Computed values

| formula | symmetry | case | functional | result |
|---|---|---|---|---|
| BiBe26Se27 | F-43m | - | HSEsol | theoretical band gap 0.0 eV |
| SrCu2Sn2 | C2/m | (100) surface | r²SCAN | work function 1.9 eV |
| Ag2Ga2Te3Se | #5 | - | r2SCAN+rVV10 | magnetic moment 0.0 μB per atom |
| Na4TaN3 | #73 | - | r²SCAN | magnetic moment 0.0 μB per atom |
| Tl16Hg7MoTe16 | #8 | - | r2SCAN+rVV10 | shear modulus 6 GPa; Young's modulus 16 GPa |
| sulvanite Cu3NbTe4 | - | - | r2SCAN+rVV10 | density 6.38 g/cm³; energy above competing phases -80 meV/atom; cohesive energy 3.95 eV/atom |
| ZrMo3B2C2 | Amm2 | (001) surface | r²SCAN | adsorption energy of O by r2SCAN 0.01 eV; adsorption energy of N by r2SCAN -0.72 eV; adsorption energy of N less that of O by r2SCAN -0.735 eV |
| ThAuAl2 | Cmcm | (001) surface | r²SCAN | surface energy 1.1 J/m² |